Simulation summary

HfS [I4₁md, tetragonal] was studied in r²SCAN+rVV10, where its energy relative to the P-6m2 structure equals 26.17 meV/atom.
Within DFT-PBEsol, MgZnO₂ [P3m1, trigonal] is found to have an energy relative to the P-6m2 structure of -4.23 meV/atom.